DFT results

With r2SCAN molecular dynamics, we obtain for the recoil ejection of SiF from the surface of Si(100)-(2×1), with one F on each dimer atom (kick along the outward normal to the group SiF as a whole, which has 3 Si-Si bonds to the surface and whose Si lies 1.51 Å below the highest atom, 1.18 nm² cell at 0 K) (remark: not checked against measurements) an outward kinetic energy left to the SiF once it has escaped (estimated after a recoil of 8.553 eV) of 0.39 eV and an outward kinetic energy left to the SiF once it has escaped (estimated after a recoil of 9.023 eV) of 0.67 eV.